{"compound": "1T-HfS2", "space_group": "P-3m1, No. 164", "system": "point defect Ti_i", "method": "r²SCAN+rVV10", "remark": "a lower state may be missing; the spin is unsure", "no. of unpaired e⁻ (charge +3)": 1, "no. of unpaired e⁻ (charge +2)": 2, "no. of unpaired e⁻ (charge +1)": 1, "local magnetic moment on the Ti atom in charge state +3, within its PAW sphere [Bohr magnetons]": 0.68, "local magnetic moment on the Ti atom in charge state +2, within its PAW sphere [Bohr magnetons]": 1.20, "local magnetic moment on the Ti atom in charge state +1, within its PAW sphere [Bohr magnetons]": 0.82}
{"compound": "ordered Ga0.25Al0.75P", "space_group": "P-43m, No. 215", "system": "point defect Mn_Ga, ordered phase of the alloy", "method": "r2SCAN", "no. of unpaired e⁻ (charge +1)": 3, "no. of unpaired e⁻ (charge 0)": 4, "no. of unpaired e⁻ (charge -1)": 5, "local magnetic moment on the Mn atom in charge state +1, within its PAW sphere [Bohr magnetons]": 3.42, "local magnetic moment on the Mn atom in charge state 0, within its PAW sphere [Bohr magnetons]": 3.82, "local magnetic moment on the Mn atom in charge state -1, within its PAW sphere [Bohr magnetons]": 4.19}
{"compound": "BiSbTe3", "space_group": "P2/m, No. 10", "system": "point defect Nb_Sb, ordered phase of the alloy", "method": "r²SCAN+rVV10", "remark": "the spin is unsure", "no. of unpaired e⁻ (charge +2)": 0.0, "no. of unpaired e⁻ (charge +1)": 1, "no. of unpaired e⁻ (charge 0)": 2, "no. of unpaired e⁻ (charge -1)": 3, "local magnetic moment on the Nb atom in charge state +1, within its PAW sphere [Bohr magnetons]": 0.89, "local magnetic moment on the Nb atom in charge state 0, within its PAW sphere [Bohr magnetons]": 1.39}
{"compound": "tetragonal BaTiO3", "system": "point defect Au_Ti", "method": "r2SCAN", "remark": "the perfect host is probably unstable at 0 K; the spin is unsure", "no. of unpaired e⁻ (charge +1)": 0.0, "no. of unpaired e⁻ (charge -1)": 0.0, "no. of unpaired e⁻ (charge -2)": 1, "no. of unpaired e⁻ (charge -3)": 0.0, "local magnetic moment on the Au atom in charge state -2, within its PAW sphere [Bohr magnetons]": 0.51}
{"compound": "Pb2ZrTiO6", "space_group": "R3m", "system": "interstitial Cr", "method": "r2SCAN", "remark": "a lower state may be missing", "no. of unpaired e⁻ (charge 0)": 2, "local magnetic moment on the Cr atom in charge state +1, within its PAW sphere [Bohr magnetons]": 2.92}
{"compound": "ordered AlSb0.5As0.5", "space_group": "P-4m2, No. 115", "system": "point defect Ag_Al, ordered phase of the alloy", "method": "r²SCAN+rVV10", "remark": "the spin is unsure", "no. of unpaired e⁻ (charge 0)": 0.0, "no. of unpaired e⁻ (charge -1)": 1, "no. of unpaired e⁻ (charge -2)": 0.0, "local magnetic moment on the Ag atom in charge state -1, within its PAW sphere [Bohr magnetons]": 0.09}
{"compound": "orthorhombic SrBi2Ta2O9", "space_group": "Cmc21, No. 36", "system": "point defect Cr_Bi", "method": "r2SCAN", "no. of unpaired e⁻ (charge +3)": 0.0, "no. of unpaired e⁻ (charge 0)": 3, "no. of unpaired e⁻ (charge -1)": 4, "local magnetic moment on the Cr atom in charge state 0, within its PAW sphere [Bohr magnetons]": 2.63, "local magnetic moment on the Cr atom in charge state -1, within its PAW sphere [Bohr magnetons]": 3.28}
{"compound": "WO3", "space_group": "P21/c", "system": "interstitial Ru", "method": "r2SCAN", "remark": "the spin is unsure; a lower state may be missing", "no. of unpaired e⁻ (charge +6)": 2, "no. of unpaired e⁻ (charge +5)": 3, "no. of unpaired e⁻ (charge +4)": 2, "no. of unpaired e⁻ (charge +3)": 1, "no. of unpaired e⁻ (charge +2)": 0.0, "local magnetic moment on the Ru atom in charge state +6, within its PAW sphere [Bohr magnetons]": 1.28}
{"compound": "MgAl2O4 spinel", "space_group": "Fd-3m, No. 227", "system": "point defect Ba_Al", "method": "r2SCAN", "no. of unpaired e⁻ (charge 0)": 1, "no. of unpaired e⁻ (charge -1)": 0.0}
{"compound": "zinc blende ZnS", "system": "point defect Pd_Zn", "method": "r2SCAN", "remark": "the spin is unsure", "no. of unpaired e⁻ (charge +1)": 3, "no. of unpaired e⁻ (charge 0)": 2, "no. of unpaired e⁻ (charge -1)": 1, "no. of unpaired e⁻ (charge -2)": 0.0, "local magnetic moment on the Pd atom in charge state +1, within its PAW sphere [Bohr magnetons]": 1.14, "local magnetic moment on the Pd atom in charge state 0, within its PAW sphere [Bohr magnetons]": 0.96}
{"compound": "ordered Mg0.75Cd0.25Te", "space_group": "P-43m, No. 215", "system": "point defect Mo_Mg, ordered phase of the alloy", "method": "r²SCAN+rVV10", "remark": "the spin is unsure", "no. of unpaired e⁻ (charge +2)": 2, "no. of unpaired e⁻ (charge +1)": 3, "no. of unpaired e⁻ (charge -1)": 5, "local magnetic moment on the Mo atom in charge state +2, within its PAW sphere [Bohr magnetons]": 1.78, "local magnetic moment on the Mo atom in charge state +1, within its PAW sphere [Bohr magnetons]": 2.54, "local magnetic moment on the Mo atom in charge state -1, within its PAW sphere [Bohr magnetons]": 3.70}
{"compound": "InAlP2", "space_group": "P-4m2", "system": "Re on In's site", "method": "r2SCAN", "remark": "the spin is unsure", "no. of unpaired e⁻ (charge +2)": 2, "no. of unpaired e⁻ (charge +1)": 1, "no. of unpaired e⁻ (charge 0)": 0.0, "no. of unpaired e⁻ (charge -1)": 1, "local magnetic moment on the Re atom in charge state +2, within its PAW sphere [Bohr magnetons]": 1.33, "local magnetic moment on the Re atom in charge state +1, within its PAW sphere [Bohr magnetons]": 0.66}
{"compound": "rhombohedral LaAlO3", "space_group": "R-3c, No. 167", "system": "point defect Nb_La", "method": "r2SCAN", "remark": "the spin is unsure", "no. of unpaired e⁻ (charge +2)": 0.0, "no. of unpaired e⁻ (charge +1)": 1, "no. of unpaired e⁻ (charge 0)": 2, "no. of unpaired e⁻ (charge -1)": 1, "local magnetic moment on the Nb atom in charge state +1, within its PAW sphere [Bohr magnetons]": 0.75, "local magnetic moment on the Nb atom in charge state 0, within its PAW sphere [Bohr magnetons]": 1.47}
{"compound": "2H-MoSe2", "system": "point defect Mn_i", "method": "r²SCAN+rVV10", "remark": "a lower state may be missing", "no. of unpaired e⁻ (charge +2)": 5, "no. of unpaired e⁻ (charge +1)": 4, "no. of unpaired e⁻ (charge -1)": 2, "local magnetic moment on the Mn atom in charge state +2, within its PAW sphere [Bohr magnetons]": 4.29, "local magnetic moment on the Mn atom in charge state +1, within its PAW sphere [Bohr magnetons]": 4.08, "local magnetic moment on the Mn atom in charge state -1, within its PAW sphere [Bohr magnetons]": 3.22}
{"compound": "ordered Mg0.5Zn0.5Se", "space_group": "P-4m2, No. 115", "system": "point defect Al_i, ordered phase of the alloy", "method": "r²SCAN+rVV10", "remark": "the spin is unsure; a lower state may be missing", "no. of unpaired e⁻ (charge +3)": 0.0, "no. of unpaired e⁻ (charge +1)": 0.0, "no. of unpaired e⁻ (charge 0)": 1, "no. of unpaired e⁻ (charge -1)": 0.0, "local magnetic moment on the Al atom in charge state 0, within its PAW sphere [Bohr magnetons]": 0.11}
{"compound": "ordered GeSe0.75S0.25", "space_group": "P-1, No. 2", "system": "point defect Pt_Ge, at the 2i position of the ordered alloy, a site surrounded by 1 S and 2 Se atoms at 2.53 Å on average", "method": "r²SCAN+rVV10", "remark": "the spin is unsure", "no. of unpaired e⁻ (charge +1)": 1, "no. of unpaired e⁻ (charge 0)": 0.0, "no. of unpaired e⁻ (charge -2)": 0.0, "local magnetic moment on the Pt atom in charge state +1, within its PAW sphere [Bohr magnetons]": 0.29}
{"compound": "luzonite Ga3AlAs4", "space_group": "P-43m", "system": "interstitial Mn, an ordered alloy", "method": "r2SCAN", "remark": "a lower state may be missing", "no. of unpaired e⁻ (charge +2)": 5, "no. of unpaired e⁻ (charge +1)": 4, "no. of unpaired e⁻ (charge 0)": 3, "local magnetic moment on the Mn atom in charge state +2, within its PAW sphere [Bohr magnetons]": 4.12, "local magnetic moment on the Mn atom in charge state +1, within its PAW sphere [Bohr magnetons]": 3.69, "local magnetic moment on the Mn atom in charge state 0, within its PAW sphere [Bohr magnetons]": 3.13}